First-principles data

* reaction Ru(acac)(CO)2* → Ru(acac)(CO)* + CO* on Al-terminated RuAl(100), acac: acetylacetonate: rev-vdW-DF2 (remark: this method puts whole depositions too far uphill) reaction energy at infinite separation of the adsorbed species 0.85 eV
* otherwise clean In0.25Ga0.75N(10-10), reaction H* + H* → H2(g) (recombinative desorption) at two bonded surface atoms (Ga-H and N-H), 1.39 nm² cell: ωB97M-V//r2SCAN+rVV10 (remark: not checked against measurements; one random arrangement of the alloy) reaction energy to the separated products 1.96 eV, reaction energy ΔE before by-product desorption, products adsorbed 1.80 eV, desorption energy E_des (gaseous product) 0.16 eV
* AlHBr2* ⟶ AlBr2* + H* at the Al-terminated (110) facet of γ-phase TiAl: rev-vdW-DF2 (remark: this method puts whole depositions too far uphill) reaction energy at infinite separation of the adsorbed species -0.47 eV
* reaction ZrCl3* → ZrCl2* + Cl* on Si-terminated ZrSi2(021) (axes c < a < b): RPBE//rev-vdW-DF2 (remark: this method puts whole depositions too far uphill) reaction energy at infinite separation of the adsorbed species -0.04 eV
* dissociation of Ta(NH2)F3* into Ta(NH)F3* and H* on N-terminated ε-TaN(10-11): optB88-vdW//rev-vdW-DF2 (remark: this method puts whole depositions too far uphill) reaction energy at infinite separation of the adsorbed species -1.12 eV
* SiO2 glass, reaction Si-O + HBr → Si-Br + H-O of one molecule with one Si-O bond, 3 typical bonds, averaged: r2SCAN on r2SCAN+rVV10 geometries (remark: the same calculation in r2SCAN+rVV10 missed its lab check on reaction energies; a learned potential made the glass; at some sites the attacked bond doesn't fully break) reaction energy ΔE referenced to the isolated molecule and the bare glass, negative if favorable 1.55 eV
* transfer of CH3CH(CH2)CH3 from adsorbed Al(CH3CH(CH2)CH3)(Me-amd) onto the Al/Ir-terminated IrAl(110) surface to leave adsorbed Al(Me-amd), Me-amd: N,N'-dimethylacetamidinate: optB88-vdW//rev-vdW-DF2 (remark: this method puts whole depositions too far uphill) reaction energy at infinite separation of the adsorbed species 0.03 eV
* amorphous HfO2 film surface with an areal OH density of 6.7/nm², reaction O-H* + HfCp(NMe2)3 → O-Hf(C5H5)(NMe2)2* + HNMe2 (HfCp(NMe2)3 = (cyclopentadienyl)tris(dimethylamido)hafnium) at a full inhibitor layer of (dimethylamino)trimethylsilane (bound by SiMe3(NMe2) + H* → SiC3H9* + C2H7N; 2.5 per nm²), simulation cell cross-section 1.19 nm²: HSE06-D3(BJ)//r2SCAN+rVV10 (remark: not checked against measurements; a surface atom is drawn up, over an unknown barrier; one patch of a glass that a learned potential made) final-state energy with products adsorbed, relative to reactants at infinite separation 0.29 eV